According to r²SCAN, SrCu₉Al₄(111) surface [#140] has a surface energy of 1.51 J/m².